First-principles data

ωB97M(2)//PBE0-D3(BJ) run on gas-phase reaction Ir(EtCp)(C2H4)2 + NH3 → Ir(NH2)(C2H4)2 + EtCpH (remark: not checked against measurements) finished: molar enthalpy of reaction, Δ_rH_m, at 298 K = 252.6 kJ/mol
PBE0-D3(BJ)//ωB97X-D3(BJ) run on gas-phase ligand exchange between TiF4 and Zn(C2H5)2 to form Ti(C2H5)F3 and Zn(C2H5)F (remark: not checked against measurements) finished: H(products) − H(reactants) at 298 K = 63.4 kJ/mol
r2SCAN-D4//PBE0-D3(BJ) run on gas-phase reaction Te(OMe)2 + H2O → Te(OH)(OMe) + MeOH (remark: not checked against measurements) finished: molar enthalpy of reaction, Δ_rH_m, at 298 K = 8.3 kJ/mol
PBE0-D3(BJ)//ωB97X-D3(BJ) run on bimolecular gas-phase insertion step SiF2 + In(CH3)3 → In(SiF2CH3)(CH3)2 finished: H(products) − H(reactants) at 298 K = -194.2 kJ/mol
r2SCAN-D4//ωB97X-D3(BJ) run on gas-phase ligand exchange between SiCl(CH3)3 and BH3 to form SiH(CH3)3 and BH2Cl (remark: not checked against measurements) finished: H(products) − H(reactants) at 298 K = 13.1 kJ/mol
rev-vdW-DF2//PBE0-D3(BJ) run on gas-phase reaction Co(iPr-dad)2 → Co(iPr-dad) + iPr-dad, iPr-dad: 1,4-diisopropyl-1,4-diazabutadiene (remark: not checked against measurements; a ground state's spin is unsure) finished: 298 K enthalpy of reaction = 308.3 kJ/mol
r2SCAN-D4//PBE0-D3(BJ) run on gas-phase reaction Ir(acac)3 + H2 → IrH(acac)2 + Hacac, acac: acetylacetonato (remark: not checked against measurements) finished: molar enthalpy of reaction, Δ_rH_m, at 298 K = 86.2 kJ/mol
PBE0-D3(BJ) run on gas-phase reaction ZrI4 + HF → ZrFI3 + HI (remark: not checked against measurements) finished: molar enthalpy of reaction, Δ_rH_m, at 298 K = -22.4 kJ/mol, reaction entropy change at 298 K, 1 bar = 24 J/(mol K)
rev-vdW-DF2//PBE0-D3(BJ) run on gas-phase reaction RuOF → RuO + F (remark: not checked against measurements; a ground state's spin is unsure; spin-orbit coupling is treated only roughly) finished: 298 K enthalpy of reaction = 513.3 kJ/mol
RPBE//PBE0-D3(BJ) run on the gas-phase reaction RuF3 → RuF2 + F (remark: not checked against measurements; spin-orbit coupling is treated only roughly) finished: 298 K enthalpy of reaction = 339.5 kJ/mol
PBE0-D3(BJ) run on gas-phase reaction SbH2(NHMe) → SbH3 + HN=CH2 (remark: not checked against measurements) finished: molar enthalpy of reaction, Δ_rH_m, at 298 K = 96.8 kJ/mol, reaction entropy change at 298 K, 1 bar = 143 J/(mol K)
optB88-vdW//PBE0-D3(BJ) run on gas-phase reaction Zr(CH3)2Cp2 → ZrCp2 + C2H6 (remark: not checked against measurements) finished: 298 K enthalpy of reaction = 173.2 kJ/mol
r2SCAN-D4//ωB97X-D3(BJ) run on CuCl + N2H4 → Cu(NH2)2Cl (gas phase, oxidative addition) (remark: the same calculation in ωB97M-V missed its lab check on transition metals' reaction enthalpies; spin-contaminated) finished: H(products) − H(reactants) at 298 K = -108.2 kJ/mol
ωB97M(2)//PBE0-D3(BJ) run on gas-phase reaction Zr(NiPr2)4 → ZrH(NiPr2)3 + iPrN=CMe2 (remark: not checked against measurements) finished: molar enthalpy of reaction, Δ_rH_m, at 298 K = 133.7 kJ/mol
CCSD(T)//ωB97X-D3(BJ) run on the gas-phase ligand exchange SiCl4 + AlH3 → SiHCl3 + AlH2Cl (remark: not checked against measurements) finished: H(products) − H(reactants) at 298 K = -79.2 kJ/mol
PW6B95-D3(BJ)//ωB97X-D3(BJ) run on bimolecular gas-phase insertion step SiH2 + In(CH3)3 → In(SiH2CH3)(CH3)2 finished: H(products) − H(reactants) at 298 K = -272.4 kJ/mol
r2SCAN-D4//ωB97X-D3(BJ) run on the gas-phase abstraction MoH2Cp2 + NH2 → MoHCp2 + NH3 (remark: the same calculation in ωB97M-V missed its lab check on transition metals' reaction enthalpies) finished: H(products) − H(reactants) at 298 K = -149.7 kJ/mol
PW6B95-D3(BJ)//ωB97X-D3(BJ) run on gas-phase reaction MoH2Cp2 + cyclo[OSiH2OSiH2OSiH2] → MoH(OSiH2OSiH2OSiH3)Cp2, second reactant: a molecular model of a siloxane ring of three Si; surface modeled: silica (remark: not checked against measurements) finished: H(products) − H(reactants) at 298 K = 71.2 kJ/mol
optB88-vdW//PBE0-D3(BJ) run on gas-phase reaction Al(CH3CH(CH3)O)(N(CH3)2)2 → Al(CH3CH(CH3)O)(N(CH3)2) + N(CH3)2 (remark: not checked against measurements) finished: 298 K enthalpy of reaction = 354.5 kJ/mol
r2SCAN+rVV10//PBE0-D3(BJ) run on gas-phase reaction NH3 → NH2 + H (remark: not checked against measurements) finished: 298 K enthalpy of reaction = 430.2 kJ/mol
r2SCAN-D4//ωB97X-D3(BJ) run on gas-phase reaction MoOF4 + Si(NH2)(OSiH3)3 → MoO(NH2)F3 + SiF(OSiH3)3, second reactant: a molecular model of an amino group on oxide; surface modeled: silicon oxynitride (remark: not checked against measurements) finished: H(products) − H(reactants) at 298 K = -29.0 kJ/mol
r2SCAN+rVV10//PBE0-D3(BJ) run on gas-phase reaction CH3CH(CH3)CH(CH3)CH3 → CH3C(CH3)C(CH3)CH3 + H2 (remark: not checked against measurements) finished: 298 K enthalpy of reaction = 111.7 kJ/mol
PW6B95-D3(BJ)//ωB97X-D3(BJ) run on the gas-phase oxidative addition Ru(CH2CHCHCH2)(CO)2 + NH3 → RuH(CH2CHCHCH2)(NH2)(CO)2 (remark: the same calculation in ωB97M-V missed its lab check on transition metals' reaction enthalpies; a species has a lower, rearranged form) finished: H(products) − H(reactants) at 298 K = 41.9 kJ/mol
ωB97M(2)//PBE0-D3(BJ) run on gas-phase reaction GaCl2(NEt2) → GaCl2(NHEt) + C2H4 (remark: not checked against measurements) finished: molar enthalpy of reaction, Δ_rH_m, at 298 K = 79.1 kJ/mol